Simulation summary

SrMg4Au [Pmma] by r2SCAN meta-GGA → average atomic basin volume of strontium from Bader analysis 23.4 Å³, average atomic basin volume of magnesium from Bader analysis 18.1 Å³, average atomic basin volume of gold from Bader analysis 57.6 Å³
CuAlBrCl3 [P1] by r2SCAN+rVV10 → average atomic basin volume of copper from Bader analysis 15.0 Å³, average atomic basin volume of aluminum from Bader analysis 4.8 Å³, average atomic basin volume of bromine from Bader analysis 35.4 Å³, average atomic basin volume of chlorine from Bader analysis 30.7 Å³